Calculated properties

With r²SCAN, we obtain for the (111) face of antiperovskite ZnNi₃N (no spin) a work function of 5.27 eV.
Calculations on the (321) face of In₂AgZr₅ in I4/mcm, #140 with r²SCAN yield a work function of 3.86 eV.
With r²SCAN, we obtain for the (113) face of Al₂MnGe in P4/nmm, #129 a work function of 4.43 eV.
Calculations on the (111) surface of Mo2ReAl in Fm-3m with r²SCAN yield a work function of 4.49 eV.
With r²SCAN, we obtain for the (112̄0) face of Pt₄Y₃ in R3̄, #148 a work function of 3.93 eV.
Calculations on the (013) face of PtZrSi in Pnma, #62 with r²SCAN yield a work function of 4.22 eV.
With r²SCAN, we obtain for the (110) face of Nd₅NSe₄ in P1̄, #2 a work function of 2.39 eV.
With r²SCAN, we obtain for the (101) face of Ga₈Pt₃Tm₃ in Immm, #71 a work function of 3.94 eV.
With r²SCAN, we obtain for the (11-20) surface of LuScZrWRu4 in R3m a work function of 4.11 eV.
Calculations on the (130) face of Ce₂BaO₄ in Cmcm, #63 with r²SCAN yield a work function of 2.04 eV.
With r²SCAN, we obtain for the (150) face of NiLu in Cmcm, #63 (no spin) a work function of 3.23 eV.
With GGA-PBEsol, we obtain for the (0001) face of Sn₂Te₃ in R3̄m, #166 a work function of 4.87 eV.